Computed values

formula; space group; system; functional; remark; result
CaAgSbTe3; P2_1/m; La replacing Ca (LaCa); hybrid DFT (HSE06); further charges may be stable; "transition level ε(-/+) measured from the VBM 1.18 eV; transition level ε(-/+) measured down from the CBM 0.04 eV"
ZnGeAsP; Cc; P monovacancy (VP); r2SCAN with HSE06 band edges; -; "transition level ε(0/+) measured from the VBM 0.53 eV; transition level ε(0/+) measured down from the CBM 1.08 eV; transition level ε(-/0) measured from the VBM 0.81 eV; transition level ε(-/0) measured down from the CBM 0.80 eV; transition level ε(3-/-) measured from the VBM 1.47 eV; transition level ε(3-/-) measured down from the CBM 0.13 eV"
Y0.75Sc0.25B2; P6/mmm; disordered solid solution; DFT (r2SCAN); -; "average yttrium–boron nearest-neighbour (NN) separation 2.68 Å; average scandium–boron nearest-neighbour (NN) separation 2.64 Å"
PuSbTe (100) surface; P4/nmm; outermost layer PuSbTe, subsurface PuSbTe; r2SCAN+rVV10; -; specific surface energy 1.00 J/m²